DFT results

amorphous InGaZnO$_4$ with a low mass density of 5.53 g cm⁻³, In atom (bonded to 5 O at 2.03 to 2.50 Å), pristine, quenched model 6 by LAK on r2SCAN geometries (remark: such values missed their lab check, which had only other elements; a learned potential made the glass) → ¹¹⁵In C_Q 305 MHz